crystal	functional	shortest centre–ligand Ga–Cl bond length [Å]	maximum Ga-Cl distance between the central atom and its ligands [Å]	Ga-I bond length (central atom to ligand) [Å]	intrinsic atomic orbital charge on the central Ga [e]	Bader charge of the central Ga atom [e]	distance between the two central atoms [Å]
gaseous [GaCl2I]2	PBE0-D3(BJ)	2.116	2.326	2.452	0.57	1.47	3.276